DFT results

Calculations on tetragonal Ag2GaAlS4 (I-4) with r2SCAN+rVV10 yield a theoretical VBM–CBM gap of 2.04 eV. Calculations on the (010) surface of AgCdGaTe3 (Cm) with HSE06, as a correction to r2SCAN+rVV10 yield an ionisation energy calculated with HSE06 of 5.16 eV and a depth of the HSE06 conduction band edge below the vacuum level at the most stable surface of 4.41 eV. With the study of adsorption in HSE06 (starting from r2SCAN's structures), we obtain for the (103) surface of NbRh3Al2 (P4/mmm) a H adsorption energy (HSE06) of -1.13 eV, a S adsorption energy (HSE06) of -3.088 eV and a difference in adsorption energies (H minus S) at the HSE06 level of 1.96 eV. With HSE06, we obtain for orthorhombic HfTiN (Cmmm) a theoretical VBM–CBM gap of 0.00 eV. Calculations on a Co interstitial in fergusonite lutetium niobate (C2/c) with r2SCAN, against HSE06's band edges yield a donor ionization energy ΔED from the conduction band edge of 0.74 eV, an energy of the defect's acceptor level (E_VBM = 0) of 5.03 eV and a trap depth of the deepest defect level, relative to the nearest band edge of 2.44 eV. Calculations on monoclinic Mn4FeGa (Cm) with r2SCAN yield a V/N of 13.5 Å³/atom. Calculations on rhombohedral ordered PrTe0.5S0.5 (R3m) with r2SCAN+rVV10 yield a G of 42 GPa and an elastic modulus (E) of 106 GPa. With r2SCAN, we obtain for tetragonal Ca7PbMo8O32 (I-4) a V/N of 13.2 Å³/atom. With r2SCAN+rVV10, we obtain for hexagonal InGaTeSe (P-6m2) a V/N of 29.9 Å³/atom. With r2SCAN+rVV10, we obtain for monoclinic Ni4Pt5 (C2/m) a crystallographic density Dx of 16.80 g/cm³, an energy above the convex hull of competing phases of 41 meV atom⁻¹, an E_coh of 5.67 eV per atom and a N(EF) of 1.07 per eV per atom. Calculations on the (110) facet of cubic Co2FeSi (Fm-3m) (sites: 1) with RPA, on RPBE's structures yield a RPA adsorption energy of H of -0.48 eV, a RPA adsorption energy of N of 0.33 eV and an adsorption energy difference (H minus N) in the random phase approximation of -0.81 eV. Calculations on the (013) surface of Y2In (Pnma) with r2SCAN yield a workfunction of 3.50 eV. With r2SCAN with independent particles and HSE06's gap, at long wavelengths, we obtain for tetragonal BaCu2O2 (I4_1/amd) (gap: HSE06, wavelength: 589, thickness: 500) a n(0) (IPA) of 2.23 and a static birefringence Δn (IPA) of 0.024. Calculations on monoclinic Hg3O2Cl2 (P2_1/c) with r2SCAN yield a theoretical VBM–CBM gap of 0.57 eV. Calculations on Al incorporated on the Si sublattice in monoclinic silica (Cm) with the study of a defect (r2SCAN, against HSE06's band edges, with one trapped carrier's self-interaction removed) yield a defect formation energy (DFE) with EF at the center of the band gap, under defect-favoring growth conditions of 0.84 eV. With learned potential, on a structure that it relaxed and DFT didn't, we obtain for the (10-14) facet of rhombohedral TiCrC2 (R-3m) a ML-potential ΔE_ads(CO) on the ML-relaxed, not DFT-relaxed, structure of -0.95 eV. With HSE06, we obtain for rhombohedral Sr3Sb2O8 (R-3m) a theoretical VBM–CBM gap of 4.51 eV. With r2SCAN, we obtain for orthorhombic Dy2Pd2Ge3 (Cmcm) a G of 64 GPa and an elastic modulus (E) of 162 GPa. Calculations on cubic holmium bismuthide (Fm-3m) with r2SCAN (remark: 4f moments left out) yield a magnetization M of 0.00 Bohr magnetons per atom. With HSE06, we obtain for Ag2PdPt3S8 (P2/m) a theoretical VBM–CBM gap of 1.03 eV. Calculations on CaAl2Si2-type BaCd2As2 with HSE06 yield a magnetization M of 0.00 Bohr magnetons per atom. With r2SCAN, we obtain for the (041) facet of orthorhombic Mn2Pt5Ga (Pbam) a workfunction of 5.04 eV. Calculations on monoclinic NbV5C3 (C2/m) with r2SCAN yield a crystallographic density Dx of 6.10 g/cm³, an energy above the convex hull of competing phases of 106 meV atom⁻¹, an E_coh of 6.32 eV per atom and a N(EF) of 0.65 per eV per atom. With HSE06, we obtain for trigonal Ga35VN36 (P3m1) a theoretical VBM–CBM gap of 2.22 eV.